First-principles data

Compound, Space group, System, Theory, Remark, Surface energy [J m-2]
BaCaCdSb2, Cmc21, "(100) surface, 9.4 Å film", PET-OMat-S (machine-learned potential), -, 0.6
Nb-Ru-Ni-Al compound NbRuNiAl, "I-4m2, No. 119", "(1 0 0)-oriented surface, 6.0 Å thick film", hybrid DFT (HSE06), doubtful: it includes the strain energy of another functional's geometry, 2.6
cobalt platinum nickel silicide (CoPt2Ni2Si4), "P3m1, No. 156", "(11-20)-oriented surface, 3.9 Å thick film", DFT-PBEsol, -, 1.7
lithium orthoniobate (Li3NbO4), "I4/mmm, No. 139", "(1 0 0)-oriented surface, 6.1 Å thick film", r2SCAN+D3(BJ), -, 1.1